First-principles data

When a single Zr adatom at an A step (with a square microfacet) of Ni(111) is calculated with r2SCAN+rVV10 (remark: this method missed its lab check on metal adatoms), the adsorption energy at the step's foot, from the free atom (negative if bound) is -7.138 eV.
When a single Sb adatom at an A step (with a square microfacet) of Cu(111) is calculated with RPBE (remark: not checked against measurements), the adsorption energy at the step's foot, from the free atom (negative if bound) is -3.389 eV.
When a single Pd adatom at an A step (with a square microfacet) of Ag(111) is calculated with r2SCAN+rVV10 (remark: this method missed its lab check on metal adatoms), the adsorption energy at the step's foot, from the free atom (negative if bound) is -3.945 eV.
When Mo/Pd(111) (single adatom, B step, triangular microfacet) is calculated with PBEsol (remark: the same calculation in r2SCAN+rVV10 missed its lab check on metal adatoms; the adatom is metastable, as it's lower once it enters or rearranges the surface; the program warned about an electronic state; functionals disagree on its spin), the adsorption energy at the step's foot, from the free atom (negative if bound) is -6.085 eV.
We ran RPBE on Co/Zr(0001) (single adatom, B step, triangular microfacet) (remark: the same calculation in r2SCAN+rVV10 missed its lab check on metal adatoms; the program warned about an electronic state; functionals disagree on its spin; the slab's magnetism may be an artefact) and found that its adsorption energy at the step's foot, from the free atom (negative if bound) is -4.630 eV.
We ran r2SCAN+rVV10 on a single Zn adatom at an A step (with a square microfacet) of Au(111) (remark: this method missed its lab check on metal adatoms) and found that its adsorption energy at the step's foot, from the free atom (negative if bound) is -2.191 eV.
When an isolated Mn adatom at the A step of stepped Al(111) (square microfacet) is calculated with RPBE (remark: the same calculation in r2SCAN+rVV10 missed its lab check on metal adatoms; the adatom is metastable, as it's lower once it enters or rearranges the surface), the adsorption energy at the step's foot, from the free atom (negative if bound) is -2.735 eV.
We ran PBEsol on an isolated W adatom at the A step of stepped Ir(111) (square microfacet) (remark: the same calculation in r2SCAN+rVV10 missed its lab check on metal adatoms) and found that its adsorption energy at the step's foot, from the free atom (negative if bound) is -9.181 eV.
We ran RPBE on an isolated Al adatom at the A step of stepped Mg(0001) (square microfacet) (remark: the same calculation in r2SCAN+rVV10 missed its lab check on metal adatoms; the adatom is metastable, as it's lower once it enters or rearranges the surface) and found that its adsorption energy at the step's foot, from the free atom (negative if bound) is -2.837 eV.